Computed values

an As dangling bond (backed by two Ga) near the interface of Al2O3 on As-terminated GaAs(001), 0.7 Å into the GaAs from interface 1, the upper As-terminated (001) face of GaAs against Al2O3, total charge +1, reaction: As-H → bare As + H in a nearby bond by r2SCAN (remark: one path at one site in one model; a route with other bond changes is lower; the bonds that change differ from those named; not checked against measurements) => ETS relative to neutral passivated site + hole at GaAs VBM 1.8 eV